Simulation summary

We ran r²SCAN on O diffusion along the Σ5 (001) twist grain boundary in fcc Rh (remark: this method missed its lab check) and found that its segregation energy from its most stable site in bulk Rh (negative if bound) is -1.34 eV.